{"compound": "non-crystalline In–Ga–Zn oxide with [In]:[Ga]:[Zn] = 5:1:6", "system": "Zn atom (bonded to 3 O; to 4 O without the defect; 2.88 Å from the defect) at an O vacancy (charge +2; the missing O was bonded to 1 In and 3 Zn; nearest metals Zn at 2.2 Å, In at 2.3 Å, Zn at 2.3 Å, Zn at 2.9 Å and Zn at 3.7 Å)", "method": "DFT-r2SCAN", "remark": "not checked against measurements; a learned potential made the glass; includes a lasting rearrangement of the glass; without the cell's charged background, about 0.2 eV higher per unit of positive charge; with the core hole its sign may differ", "initial-state ΔBE(Zn 1s) vs. the Zn mean in the defect-free film [eV]": 0.99, "Zn 1s BE shift (initial state only, same atom, defective minus pristine) [eV]": 0.86}